Computed values

orthorhombic NbVO<sub>5</sub> (space group No. 31), Mo atom occupying a Nb lattice site, dopant: Mo, 25% by r2SCAN+SOC => total spin moment per cell 0.987 μB, largest atomic spin magnetic moment 0.902 μB, max. abs. orbital moment on a single atom 0.007 μB
trigonal In<sub>7</sub>GaTe<sub>3</sub>Se<sub>5</sub> (space group No. 156), neutral In vacancy (site 1 of 7), 48 atoms per supercell by SOGGA11 (remark: doubtful) => total spin moment per cell 0.323 μB, largest atomic spin magnetic moment 0.029 μB
monoclinic MgZn<sub>3</sub>W<sub>4</sub>O<sub>16</sub> (space group No. 3), neutral Zn-on-W antisite defect (site 1 of 3), 24 atoms per supercell by GGA-PBEsol => total spin moment per cell 4 μB, largest atomic spin magnetic moment 0.751 μB
trigonal In<sub>4</sub>Ga<sub>2</sub>Se<sub>5</sub>S (space group No. 156), neutral In vacancy (site 2 of 4), 36 atoms per supercell by rVV10 (remark: doubtful: the moment doesn't fit the electron count, so bands are partly filled on this k-mesh) => total spin moment per cell 0.556 μB, largest atomic spin magnetic moment 0.121 μB
InAl5AsSb5 (space group P3m1), Pb substituting for Al (site 1 of 5), 1 in 20 by DFT-LDA (remark: doubtful) => total spin moment per cell 0.270 μB, largest atomic spin magnetic moment 0.031 μB
orthorhombic SrAs (space group No. 71), neutral As vacancy, 32 atoms per supercell by mBEEF (remark: doubtful) => total spin moment per cell 0.500 μB, largest atomic spin magnetic moment 0.044 μB
monoclinic Sr<sub>2</sub>ZrTiO<sub>6</sub> (space group No. 12), neutral Zr vacancy, 40 atoms per supercell by vdW-DF-cx (remark: doubtful: the moment doesn't fit the electron count, so bands are partly filled on this k-mesh) => total spin moment per cell 3.893 μB, largest atomic spin magnetic moment 0.609 μB
rhombohedral Sb<sub>2</sub>Te<sub>3</sub> (space group No. 166), Re atom occupying a Sb lattice site, 1/14 substitution by r²SCAN => total spin moment per cell 1.926 μB, largest atomic spin magnetic moment 1.222 μB
cubic Ti<sub>3</sub>Sn (space group No. 221), Mn atom occupying a Ti lattice site, 1/24 substitution by rev-vdW-DF2 (remark: doubtful: the result may owe much to the strain of another method's geometry) => total spin moment per cell 2.476 μB
orthorhombic Ba<sub>3</sub>PAs (space group No. 65), Sn atom occupying an As lattice site (4-fold site), 1/6 substitution by r²SCAN => total spin moment per cell 1 μB, largest atomic spin magnetic moment 0.455 μB
VP2O7 (space group P1), N substituting for O (site 2 of 4), 1 in 28 by GGA-PBEsol (remark: doubtful: it relaxed to a cell whose proportions differ from the given one's by over 8%) => total spin moment per cell 3 μB, largest atomic spin magnetic moment 0.723 μB
trigonal WMoS<sub>3</sub>Se (space group No. 164), I atom occupying a Se lattice site, 1/6 substitution by HSE06+D3(BJ) (remark: doubtful) => total spin moment per cell 0.500 μB, largest atomic spin magnetic moment 0.111 μB
triclinic Ag<sub>3</sub>Cu<sub>3</sub>P<sub>2</sub>S<sub>8</sub> (space group No. 1), Pb atom occupying an Ag lattice site (site 3 of 3), 1/6 substitution by r²SCAN => total spin moment per cell 1 μB, largest atomic spin magnetic moment 0.206 μB
FeTlK₂O₄ (space group I4̄), nickel substituting for iron, substitution level 1/4 by r²SCAN (remark: not the ground state) => total spin moment per cell 18 μB, largest atomic spin magnetic moment 3.943 μB
orthorhombic Cs<sub>4</sub>AgI<sub>3</sub> (space group No. 65), Hg atom occupying an Ag lattice site, 1/4 substitution by r²SCAN => total spin moment per cell 1 μB, largest atomic spin magnetic moment 0.305 μB
KAg2VO4 (space group I-42m), neutral V vacancy, 32-atom cell by DFT-LDA (remark: doubtful) => total spin moment per cell 0.281 μB, largest atomic spin magnetic moment 0.016 μB